## zirconium silicate (ZrSiO₄) [C2/m]
GGA-PBEsol results
energy of formation: -3.04 eV/atom
measured: ZrSiO4 (phase not stated): formation enthalpy = -2022.1 kJ/mol (298 K)

## C2 Cr3 Mn3 Zn2 [P4mm]
GGA-PBEsol results
remark: doubtful
energy of formation: 0.04 eV/atom

## As4 B8 N1 Sb3 [P3m1]
GGA-PBEsol results
energy of formation: 0.33 eV/atom

## Ba1 Ca1 O6 Zr2 [Pmm2]
GGA-PBEsol results
energy of formation: -3.33 eV/atom

## ordered In₀.₇₅Ga₀.₂₅As [P-43m]
revPBE+D3 results
energy of formation: -0.29 eV/atom

## rutile hafnium oxide
LDA results
remark: doubtful: it includes the strain energy of another functional's geometry
energy of formation: -3.91 eV/atom
measured: HfO2 (phase not stated): formation enthalpy = -266 kcal/mol (298 K)

## Pd3Ge [Pm-3m]
PET-OMat-S (machine-learned potential) results
energy of formation: -0.38 eV/atom

## aluminum tantalate (AlTaO₄) [I-4m2]
MACE-MPA-0 (machine-learned potential) results
energy of formation: -3.04 eV/atom